We ran LDA on r2SCAN+rVV10 geometries on a substrate-free HfO2 film with a thickness of 8 cation layers, cut parallel to the (011) plane of the polar Pca21 crystal (polar axis c, in-plane lattice relaxed, with areas as cut, with 1 × (OH⁻ added on the positive face and H⁺ added on the negative face) per 37 Å² cell) (remark: not checked against measurements; sensitive to the arrangement of H) and found that its difference in vacuum energy level, positively poled face minus negatively poled face is 0.84 eV.

When a free-standing (110) slab of tetragonal (P42/nmc) ZrO2 with 6 cation layers (indexed on a 3.6 × 3.6 × 5.2 Å cell, with 1 × (O replaced by 2 Cl) on each face per 26 Å² cell) is calculated with LDA on r2SCAN+rVV10 geometries (remark: not checked against measurements), the E(parent bulk) − E(monoclinic P21/c bulk) is 54.7 meV per cation.

When a single Au adatom on bare TiN(100) is calculated with r2SCAN+rVV10 (remark: the program warned about an electronic state), the minimum adatom–Ti distance in the ground-state adsorption geometry is 2.51 Å, the adatom z coordinate at its ground-state site, with the clean surface's topmost atom at z = 0 is 2.54 Å, the q_Bader at the most stable adsorption site is -0.60 e and the adatom local spin magnetic moment, magnitude, by Hirshfeld analysis at the energetically most favorable site is 0.00 Bohr magnetons.

When *RhH(CO)2 + *H → *Rh(CO)2 + *H2 on the mixed Al/Rh-terminated RhAl(110) surface is calculated with rev-vdW-DF2 (remark: this method missed its lab check), the activation barrier with respect to the separately adsorbed reactants is 2.05 eV.

We ran HSE06 on r2SCAN geometries on an extra Zn atom in amorphous MgAl2O4 (Fermi level at mid-gap) (remark: not checked against measurements; a learned potential made the glass) and found that its thermodynamically stable charge state is 2 e.

When PO* + * → O* + P* on Al-terminated RuAl(100), with * a surface site is calculated with harmonic transition-state theory on r2SCAN+rVV10//rev-vdW-DF2 (remark: the same calculation in rev-vdW-DF2 missed its lab check on barriers), the log10 of the forward rate constant in s⁻¹ at 200 °C is 7.6, the log10 of the forward rate constant in s⁻¹ at 300 °C is 8.5, the log10 of the forward rate constant in s⁻¹ at 400 °C is 9.2 and the log10 of the reverse rate constant in s⁻¹ at 300 °C, per site at unit coverages is 1.1.

When an In atom (with a share of the trapped electrons; neighbours O at 2.09, 2.18, 2.28 and 2.44 Å; nearest metal Zn at 2.54 Å; 4.86 Å from the defect) at an O vacancy holding one H (charge -1; as H on metal; the missing O was bonded to 1 Ga and 3 Zn; nearest metals Zn at 1.8 Å, Zn at 1.9 Å, Zn at 2.0 Å, Ga at 3.0 Å and In at 3.3 Å) in amorphous InGaZnO4 is calculated with HSE06 ΔSCF on r2SCAN geometries (remark: not checked against measurements; a learned potential made the glass; it may ionize in a larger cell; metals trap two of the electrons, and in HSE06 such forms are almost never as stable as charge +1; without the cell's charged background, about 0.2 eV higher per unit of positive charge), the In 3d core-level shift (CLS) from the mean In binding energy in the pristine film is -0.90 eV.

When anion dissociation (GaHI2⁻ → GaI2⁻ + H, gas phase) is calculated with ωB97M-V//ωB97X-D3(BJ) (remark: not checked against measurements), the dissociation energy (T = 0 K) is 1.42 eV.

When interstitial Mo in amorphous WN (relaxed from the largest voids, mean over sites) is calculated with r²SCAN (remark: a learned potential made the glass), the Bader charge of Mo at rest is 1.21 e, the volume assigned to molybdenum at rest by Bader partitioning of the charge density is 13.0 Å^3, the magnetic moment of Mo at its equilibrium site is 0.0 Bohr magnetons and the nearest-neighbour distance from Mo at its equilibrium position is 2.04 Å.

When electron-impact ion-pair formation from gas-phase MoO2HCl giving rearranged MoO2H⁺ and Cl⁻ is calculated with r2SCAN-D4//ωB97X-D3(BJ) (remark: not checked against measurements), the 0 K thermochemical limit for the reaction is 9.34 eV.

We ran PBEsol ΔSCF on r2SCAN+rVV10 geometries on a Br atom (bonded to Br, and to Ir of the surface) of intact adsorbed Br2 on Ir(111), with a quarter layer of O in fcc hollows (2×2) (coverage 0.98 per nm²) (remark: at best metastable, as a reacted form is lower) and found that its Br 3d5/2 core-electron binding energy (CEBE) from E_F on a scale anchored to one measured line is 68.94 eV.

When an ordered monolayer of the thiol C12H10S (R-SH → RS* + ½ H2, R = biphenyl-4-yl) on bare (0001)-oriented ruthenium surface (4.54 molecules per nm², 2 per cell) is calculated with r2SCAN+rVV10 on rev-vdW-DF2 geometries (remark: this kind of calculation missed its lab check; such changes were mostly too negative), the overlayer-induced change in work function ΔW is -2.10 eV.